DFT results

Compound	Space group	System	Theory	Remark	Result
monoclinic MnRuSi2	P2_1	-	r2SCAN meta-GGA	-	DOS within ~0.2 eV of EF 0.571 states/eV per atom; spin polarization near the Fermi level 0.21 %; largest local spin magnetic moment μ_spin 2.529 Bohr magnetons
cubic Sr2FeZnO6	Fm-3m	-	DFT (PBEsol)	-	atomic volume 11.5 A^3/atom
monoclinic ordered InAs0.125P0.375Sb0.5	C2	-	PBE0-1/3	-	theoretical band gap 1.70 eV
TlSe-type InGaSe2	I4/mcm	+1.2% biaxial strain in the (001) plane	HSEsol+SOC	doubtful: the gap is so narrow that the bands may be crossed or inverted	theoretical Eg (direct) 0.130 eV
cubic Pb7SnS8	Fm-3m	-	HSE06 hybrid DFT	-	theoretical band gap 0.41 eV
monoclinic Si2CGe	Cm	-	DFT (PBEsol)	-	atomic volume 15.0 A^3/atom
monoclinic NbMoCr3C2	Cm	-2% uniaxial strain along [001]	r2SCAN meta-GGA	-	strain energy per atom 2.277 meV/atom; uniaxial stress σ (positive in tension) -3.038 GPa
MgAg2MnO4	P2/m	-2.25% biaxial strain in the (001) plane, other dimensions held	r2SCAN meta-GGA	-	theoretical band gap 0.74 eV
tetragonal BaZn2Bi2	I4/mmm	+1.5% uniaxial strain along [110]	HSE06 hybrid DFT	-	DOS within ~0.2 eV of EF 0.212 states/eV per atom
NbPd6Cu	Cmmm	Cmmm order	r2SCAN meta-GGA	-	formation energy from the elements -0.28 eV atom⁻¹
trigonal KZnInCl6	P312	-	SevenNet-0 (machine-learned potential)	-	elastic stiffness coefficient c44 5.39 GPa; ν_VRH 0.325; longitudinal sound speed in the polycrystalline material 2.955 km s⁻¹; vt (polycrystal) 1.505 km s⁻¹; elastic-constant Debye temperature TD 163.2 K
monoclinic NaCrHfTe4	Cm	-	AM05	-	largest local spin magnetic moment μ_spin 3.125 Bohr magnetons
trigonal MnCo3Ga2	P-3m1	+2.4% uniaxial strain along [1-100], other dimensions held	r2SCAN meta-GGA	-	average nearest-neighbor distance ⟨dNN⟩ 2.435 Å; smallest first-neighbour distance of cobalt 2.406 Å; longest Co bond length in the first coordination shell 2.891 Å
BaSm2Se3	P-3m1	-	r2SCAN meta-GGA	-	magnetic moment 1.98 μB/atom
tetragonal BaCa2NP	P4/mmm	-	SevenNet-l3i5 (machine-learned potential)	-	formation energy from the elements -0.83 eV atom⁻¹
trigonal Ti2VS4Te2	P3m1	on the lattice of W2VS4Te2	HSE06+D3(BJ)	-	magnetic moment 0.14 μB/atom
trigonal ordered Mg0.125Zn0.875O	P3m1	-	HSE06 hybrid DFT	-	theoretical band gap 2.79 eV
rhombohedral ordered Zr0.75Ti0.25S2	R-3m	at 1 GPa	r2SCAN meta-GGA	-	theoretical band gap 0.72 eV
Nb4InGaC2	P-6m2	-	TPSS	-	DOS within ~0.2 eV of EF 0.439 states/eV per atom
trigonal Ti2SnPtS8	P3m1	-1.6% biaxial strain in the (0001) plane	MN15	-	theoretical band gap 2.45 eV
MnNb2S4Se2	P3m1	no spin	rVV10	-	a 3.351 Å; lattice constant c 18.77 Å; volumetric mass density 4.794 g/cm3; average nearest-neighbor distance ⟨dNN⟩ 2.480 Å
VSi4	Im-3m	-	r2SCAN meta-GGA	-	volumetric mass density 3.422 g/cm3; average nearest-neighbor distance ⟨dNN⟩ 2.343 Å; a 5.411 Å; ⟨dNN⟩ (Si site, 2-fold coordination) 2.343 Å
rhombohedral ordered ZnGa1.5Al0.5O4	R-3m	-	DFT (PBEsol)	-	frequency of the lowest Γ-point optical mode (negative values denote imaginary frequencies) 126.5 cm⁻¹
Ir4Cu3Al	I4/mmm	-	r2SCAN meta-GGA	-	DOS within ~0.2 eV of EF 1.277 states/eV per atom; arithmetic mean of the Voigt and Reuss shear moduli 90.61 GPa; Hill Young's modulus EH 243.2 GPa; elastic stiffness coefficient c11 421.7 GPa; elastic stiffness coefficient c12 120.5 GPa; elastic stiffness coefficient c13 230.4 GPa